wurtzite AlN (space group No. 186), B_i, charge +3, no free-carrier scattering, 1e20 defects/cm³, averaged over directions; r2SCAN + T-matrix and Boltzmann transport (remark: this method missed its lab check on dopants that give free carriers; the defect's scattering is probably a little low); LTC at 300 K with the defect modelled as massless and altering only the interatomic force constants 139 W m⁻¹ K⁻¹
Si-terminated bare CoSi2(111) surface (outermost trilayer Si-Co-Si), C atom (in CH3AlCl; bonded to 3 H and Al) of reacted AlMe2Cl (split into CH3AlCl (on Co and Si) and CH3 (on Si)), coverage 0.91 per nm²; r2SCAN+rVV10 (remark: other products may be lower); C–H bond length 1.09 Å; C–Al bond length 1.94 Å; z coordinate relative to the highest non-hydrogen atom of the slab without adsorbate 3.4 Å
vacancy on an O site in an Mo(110)/a-Al2O3/Mo(110) stack enriched by 6.2 O atoms per square nanometre, 3.9 Å from the electrode's outer plane at interface 2, in the amorphous Al2O3, at a site bonded to 3 Al, 8.9×10¹³ per cm²; LAK (remark: one site in one model); change in the electrode's Bader electron count caused by the defect 1.05
bare Cu(111) surface, SiH3(NSi2H6) adsorbed, 0.88 nm² cell; optB88-vdW//r2SCAN+rVV10 (remark: not checked against measurements); molecular E_ads, negative for exothermic adsorption -0.30 eV
SiPh(OMe)3 adsorbed on amorphous Al2O3 with 7.2 OH per nm², coverage 0.45 per nm², intact; HSE06-D3//r2SCAN+rVV10 (remark: not checked against measurements; one small patch, and a learned potential made the glass; the surface is metastable, as it has a lower form); adsorbate binding energy Eb (more negative = stronger binding) -1.71 eV
model SiOCH: methylated a-SiO2, 2.8 Si-CH3 nm⁻², 1.4 OH nm⁻², reaction O-H* + SiMe3Cl → O-SiMe3* + HCl (SiMe3Cl = chlorotrimethylsilane), 1.45 nm² cell, gas at 10 Pa; transition-state theory on rev-vdW-DF2//r2SCAN+rVV10 (remark: not checked against measurements; one patch of a glass that a learned potential made; the slab may have a lower form); Arrhenius activation energy for desorption of the gaseous product at 250 °C 0.24 eV; base-10 logarithm of the product desorption rate constant in s⁻¹ at 250 °C 12.6
In-Ga-O in the amorphous phase (In:Ga at. ratio 1:1), O atom (bonded to 2 In and 1 Ga; 3.22 Å from the defect) at an O vacancy (charge 0; the missing O was bonded to 2 In and 1 Ga; nearest metals In at 1.6 Å, In at 1.8 Å, Ga at 2.2 Å, Ga at 3.6 Å and Ga at 3.7 Å); r2SCAN meta-GGA (remark: not checked against measurements; a learned potential made the glass; with the core hole its sign may differ); initial-state O 1s core-level binding energy shift relative to the O average in the defect-free film -0.16 eV; initial-state O 1s core-level shift (CLS) from the same atom's binding energy in the pristine structure -0.17 eV
interstitial Zn atom in a-SiOₓ (x = 1.5), mean over cells' lowest sites; r2SCAN+rVV10 on r2SCAN geometries (remark: not checked against measurements; the glass is a bond-switching model); transition level ε(0/+2) measured from the VBM 0.40 eV
C2H6 adsorbed on the (10-12) facet of NbSi2 with Si as the terminating layer; detailed balance with unit sticking on optB88-vdW//rev-vdW-DF2 (remark: the same calculation in rev-vdW-DF2 missed its lab check on binding energies); log10(kd/s⁻¹) for desorption at 200 °C 11.2; log10(kd/s⁻¹) for desorption at 300 °C 11.5; log10(kd/s⁻¹) for desorption at 400 °C 11.8
free-standing (100) film of 2 cation layers cut from body-centred tetragonal (P42/mnm) ZnO, indexed on a 5.5 × 5.5 × 3.3 Å cell, bare; HSE06 on r2SCAN+rVV10 geometries (remark: not checked against measurements; the k-mesh can miss a band edge); Eea relative to the bulk conduction-band edge (mean of both sides) 4.02 eV
organosilicate glass (SiCOH) with CH3/Si = 1 (Si22C22O33H66 model), reaction Si-O + NH3 → Si-NH2 + H-O of one molecule with one Si-O bond, at the bond with the lowest transition state found; r2SCAN+rVV10 (remark: barely checked against measurements; the glass is a bond-switching model; probably about 0.2 eV too low, to judge by coupled cluster on molecules); activation energy Ea from the lowest-energy pre-reaction state at the bond 1.20 eV
underdense amorphous InGaZnO4 of density 5.53 g/cm³, 96 O atoms, defect-free, quenched sample 1; r2SCAN meta-GGA (remark: not checked against measurements; a learned potential made the glass); mean O 1s core-level binding-energy shift in the initial-state approximation for the 8 sites coordinated by 2 Ga and 1 Zn, referenced to the mean of all O sites 0.22 eV; O 1s XPS binding energy shift from the all-O average (initial-state approximation, mean of the 3 sites coordinated to 3 Ga) 0.34 eV; mean O 1s core-level binding-energy shift in the initial-state approximation for the 6 sites coordinated by 2 In and 1 Ga, referenced to the mean of all O sites 0.11 eV; site-averaged initial-state O 1s core-electron binding energy (CEBE) shift in the 2 In + 1 Ga + 1 Zn coordination environment (6 sites, zero at the mean of all O) 0.03 eV; mean O 1s core-level binding-energy shift in the initial-state approximation for the 3 sites coordinated by 2 In and 1 Zn, referenced to the mean of all O sites -0.49 eV; mean O 1s core-level binding-energy shift in the initial-state approximation for the 9 sites coordinated by 2 In and 2 Zn, referenced to the mean of all O sites -0.15 eV
non-crystalline HfO2 with 6.7 surface OH groups per square nanometer, HfCl4 adsorbed on a full inhibitor layer of bis(dimethylamino)dimethylsilane (bound by SiMe2(NMe2)2 + H* → SiC4H12N* + C2H7N; 1.7 per nm²), 1.19 nm² cell; r2SCAN+rVV10 (remark: not checked against measurements; includes a rearrangement of the surface; one patch of a glass that a learned potential made); molecular E_ads, negative for exothermic adsorption -2.20 eV
Si2ON2 (space group Cmc21), H on N's site; r2SCAN meta-GGA; Bader charge of the H atom in charge state +2 -0.75 e; Bader charge of the H atom in charge state 0 -0.75 e; Bader charge of the H atom in charge state -2 -0.59 e
In-Ga-O in the amorphous phase (In:Ga at. ratio 1:5), O atom (bonded to 3 Ga; 2.53 Å from the defect) at an O vacancy holding two H (charge 0; as two H on metals; the missing O was bonded to 3 Ga; nearest metals Ga at 2.0 Å, Ga at 2.0 Å, Ga at 2.5 Å, Ga at 3.2 Å and Ga at 3.6 Å); r2SCAN meta-GGA (remark: such values missed their lab check; a learned potential made the glass); NQCC C_Q for ¹⁷O 5.37 MHz; ηQ 0.38
one N atom replacing one O atom in amorphous In-Ga-Zn oxide (In:Ga:Zn atomic ratio 1:1:4), at an O site originally bonded to Ga at 1.84 Å, Ga at 1.88 Å, Zn at 2.02 Å, Zn at 2.25 Å; HSE06 (relaxed in HSE06) (remark: a learned potential made the glass; not checked against measurements, and a related check on crystals missed; one site in one model); transition level ε(0/+1) measured down from the CBM 0.42 eV; transition level ε(0/+1) measured from the VBM 2.00 eV